{"compound": "amorphous Si3N4 with 4.3 NH2 and 4.3 NH per nm²", "system": "reaction N-H* + HfCp(NMe2)3 → N-Hf(C5H5)(NMe2)2* + HNMe2 (HfCp(NMe2)3 = (cyclopentadienyl)tris(dimethylamido)hafnium) at a full inhibitor layer of trichloro(propyl)silane (bound by Si(nPr)Cl3 + H* → SiC3H7Cl2* + HCl; 2.6 per nm²), 1.16 nm² cell, gas at 10 Pa", "method": "transition-state theory on optB88-vdW//r2SCAN+rVV10", "remark": "not checked against measurements; from a constrained structure, not a true saddle; its edge-sharing tetrahedra may be unusually reactive; one patch of a glass that a learned potential made; the final products' energy is unknown; the slab has a lower form; with estimated vibrations", "log10 of the net rate per site in s⁻¹ at 150 °C, ignoring competing reactions": -34.0, "log10 of the net rate per site in s⁻¹ at 250 °C, ignoring competing reactions": -28.3, "log10 of the net rate per site in s⁻¹ at 350 °C, ignoring competing reactions": -24.4}
{"compound": "clean W(110) surface", "system": "reaction Mo(C6H6)2 → C12H11Mo* + H* (by C-H scission) at a full inhibitor layer of acetic acid (bound by AcOH → C2H3O2* + ½ H2; 7.4 per nm²), lateral cell area 1.48 nm², under 10 Pa of gas", "method": "transition-state theory on r2SCAN+rVV10", "remark": "not checked against measurements; a structure isn't fully relaxed; from a constrained structure, not a true saddle; the final products' energy is unknown; the inhibitors move aside, over an unknown barrier; with estimated vibrations", "log10 of the net rate per site in s⁻¹ at 150 °C, ignoring competing reactions": -73.7, "log10 of the net rate per site in s⁻¹ at 250 °C, ignoring competing reactions": -59.8, "log10 of the net rate per site in s⁻¹ at 350 °C, ignoring competing reactions": -50.2}
{"compound": "bare Ru(0001)", "system": "reaction Ru(EtCp)2 → C14H17Ru* + H* (by C-H scission; Ru(EtCp)2 = bis(ethylcyclopentadienyl)ruthenium) at a full inhibitor layer of 3-hexyne (bound by hexyne → C6H9* + ½ H2; 3.2 per nm²), less one molecule per cell,, 1.57 nm² cell, gas at 10 Pa", "method": "transition-state theory on r2SCAN+rVV10", "remark": "not checked against measurements; assumes that the H is carried off; with estimated vibrations", "log10 of the net rate per site in s⁻¹ at 150 °C, ignoring competing reactions": -0.1, "log10 of the net rate per site in s⁻¹ at 250 °C, ignoring competing reactions": -0.4, "log10 of the net rate per site in s⁻¹ at 350 °C, ignoring competing reactions": -0.6}
{"compound": "bare TiN(100) surface", "system": "reaction MoO2Cl2 → MoO2Cl* + Cl* at a full inhibitor layer of 1,3-dimethylimidazol-2-ylidene (bound by IMe → C5H7N2* + ½ H2; 3.4 per nm²), less one molecule per cell,, lateral cell area 1.78 nm², under 10 Pa of gas", "method": "transition-state theory on rev-vdW-DF2//r2SCAN+rVV10", "remark": "not checked against measurements; its electronic state is in doubt; the product can fall back, so it assumes a further step that takes 1 s; with estimated vibrations", "log10 of the net rate per site in s⁻¹ at 250 °C, ignoring competing reactions": -6.8, "log10 of the net rate per site in s⁻¹ at 400 °C, ignoring competing reactions": -5.1, "log10 of the net rate per site in s⁻¹ at 550 °C, ignoring competing reactions": -4.0}
{"compound": "dried amorphous SiO2 with 1.4 × 10¹⁴ free OH/cm² and strained, exposed surface Si", "system": "reaction O-H* + Ru(tmm)(CO)3 → O-Ru(CO)3(tmm·H)* (Ru(tmm)(CO)3 = tricarbonyl(trimethylenemethane)ruthenium) at a full inhibitor layer of aniline (bound by aniline → C6H6N* + H*; 1.4 per nm²), lateral cell area 1.45 nm², under 10 Pa of gas", "method": "transition-state theory on r2SCAN+rVV10", "remark": "not checked against measurements; a higher saddle may lie on the way; an unconfirmed saddle; one patch of a glass that a learned potential made; the product can fall back, so it assumes a further step that takes 1 s; the slab has a lower form; with estimated vibrations", "log10 of the net rate per site in s⁻¹ at 150 °C, ignoring competing reactions": -7.8, "log10 of the net rate per site in s⁻¹ at 250 °C, ignoring competing reactions": -8.7, "log10 of the net rate per site in s⁻¹ at 350 °C, ignoring competing reactions": -9.5}
{"compound": "bare Cu(111)", "system": "reaction Hf(NMe2)4 → C8H23HfN4* + H* (by C-H scission; Hf(NMe2)4 = tetrakis(dimethylamido)hafnium) at a full inhibitor layer of acetic acid (bound by AcOH → C2H3O2* + ½ H2; 6.7 per nm²), 1.48 nm² cell, gas at 10 Pa", "method": "transition-state theory on rev-vdW-DF2//r2SCAN+rVV10", "remark": "not checked against measurements; assumes that the H is carried off; the inhibitors move aside, over an unknown barrier; with estimated vibrations", "log10 of the net rate per site in s⁻¹ at 150 °C, ignoring competing reactions": -16.9, "log10 of the net rate per site in s⁻¹ at 250 °C, ignoring competing reactions": -14.7, "log10 of the net rate per site in s⁻¹ at 350 °C, ignoring competing reactions": -13.2}
{"compound": "amorphous TiO2 surface with an OH density of 4.1 nm⁻²", "system": "reaction [C4H12NSi]* + Ru(tmm)(CO)3 → [C4H12NSi]Ru(tmm)(CO)2* + CO (Ru(tmm)(CO)3 = tricarbonyl(trimethylenemethane)ruthenium) at a full inhibitor layer of bis(dimethylamino)dimethylsilane (bound by SiMe2(NMe2)2 + H* → SiC4H12N* + C2H7N; 2.0 per nm²), lateral cell area 1.46 nm², under 10 Pa of gas", "method": "transition-state theory on HSE06-D3(BJ)//r2SCAN+rVV10", "remark": "not checked against measurements; an unconfirmed saddle; one patch of a glass that a learned potential made; with estimated vibrations", "log10 of the net rate per site in s⁻¹ at 150 °C, ignoring competing reactions": -17.3, "log10 of the net rate per site in s⁻¹ at 250 °C, ignoring competing reactions": -14.2, "log10 of the net rate per site in s⁻¹ at 350 °C, ignoring competing reactions": -12.1}
{"compound": "fluorine-functionalized amorphous HfO2 at a coverage of 6.7 F/nm²", "system": "reaction aniline → NHPh* + H* (by N-H scission), lateral cell area 1.19 nm², under 10 Pa of gas", "method": "transition-state theory on HSE06-D3(BJ)//r2SCAN+rVV10", "remark": "r2SCAN+rVV10 missed its lab check on sticking probabilities; includes a rearrangement of the surface; one patch of a glass that a learned potential made; the product can fall back, so it assumes a further step that takes 1 s; the slab has a lower form; with estimated vibrations", "log10 of the net rate per site in s⁻¹ at 150 °C, ignoring competing reactions": -14.3, "log10 of the net rate per site in s⁻¹ at 250 °C, ignoring competing reactions": -11.7, "log10 of the net rate per site in s⁻¹ at 350 °C, ignoring competing reactions": -11.0, "log10 of the net rate per site in s⁻¹ at 450 °C, ignoring competing reactions": -11.4}
{"compound": "H–Si(110) (every top-layer Si singly H-terminated)", "system": "reaction Si-H* + PCl3 → Si-PCl2* + HCl, lateral cell area 1.25 nm², under 10 Pa of gas", "method": "transition-state theory on rev-vdW-DF2//r2SCAN+rVV10", "remark": "this method missed its lab check on sticking probabilities; with estimated vibrations", "log10 of the net rate per site in s⁻¹ at 150 °C, ignoring competing reactions": -17.4, "log10 of the net rate per site in s⁻¹ at 250 °C, ignoring competing reactions": -13.9, "log10 of the net rate per site in s⁻¹ at 350 °C, ignoring competing reactions": -11.5, "log10 of the net rate per site in s⁻¹ at 450 °C, ignoring competing reactions": -9.8}
{"compound": "4H-SiC(0001), with one OH on each top Si atom", "system": "reaction O-H* + MoF6 → O-MoF5* + HF, 0.98 nm² cell, gas at 10 Pa", "method": "transition-state theory on r2SCAN+rVV10", "remark": "this method missed its lab check on sticking probabilities; a higher saddle may lie on the way; an electron probably moves on adsorption; on the hexagonally stacked one of this polytype's two terraces", "log10 of the net rate per site in s⁻¹ at 150 °C, ignoring competing reactions": 0.3, "log10 of the net rate per site in s⁻¹ at 250 °C, ignoring competing reactions": 0.0, "log10 of the net rate per site in s⁻¹ at 350 °C, ignoring competing reactions": -0.1, "log10 of the net rate per site in s⁻¹ at 450 °C, ignoring competing reactions": -0.2}
{"compound": "Cu2O(100) with 5.6 bridging OH per nm² (a model of copper's native oxide)", "system": "reaction Ru(C6H6)(chd) → Ru(C6H6)* + chd (Ru(C6H6)(chd) = (benzene)(1,3-cyclohexadiene)ruthenium), 1.43 nm² cell, gas at 10 Pa", "method": "transition-state theory on rev-vdW-DF2//r2SCAN+rVV10", "remark": "this method missed its lab check on sticking probabilities; a lower path may exist; from a constrained structure, not a true saddle; with estimated vibrations", "log10 of the net rate per site in s⁻¹ at 150 °C, ignoring competing reactions": -26.7, "log10 of the net rate per site in s⁻¹ at 250 °C, ignoring competing reactions": -22.0, "log10 of the net rate per site in s⁻¹ at 350 °C, ignoring competing reactions": -18.7, "log10 of the net rate per site in s⁻¹ at 450 °C, ignoring competing reactions": -16.4}
{"compound": "amorphous Ta2O5 surface with an OH density of 4.7 nm⁻²", "system": "reaction C4H12NSi* + H2 → C4H13NSi + H* at a full inhibitor layer of bis(dimethylamino)dimethylsilane (bound by SiMe2(NMe2)2 + H* → SiC4H12N* + C2H7N; 3.1 per nm²), lateral cell area 1.27 nm², under 10 Pa of gas", "method": "transition-state theory on ωB97M-V//r2SCAN+rVV10", "remark": "r2SCAN+rVV10 missed its lab check on layers' densities and losses; from a constrained structure, not a true saddle; one patch of a glass that a learned potential made; the loss may only thin the layer; the slab has a lower form; with estimated vibrations", "log10 of the net rate per site in s⁻¹ at 150 °C, ignoring competing reactions": -27.6, "log10 of the net rate per site in s⁻¹ at 250 °C, ignoring competing reactions": -21.6, "log10 of the net rate per site in s⁻¹ at 350 °C, ignoring competing reactions": -17.5, "log10 of the net rate per site in s⁻¹ at 450 °C, ignoring competing reactions": -14.5}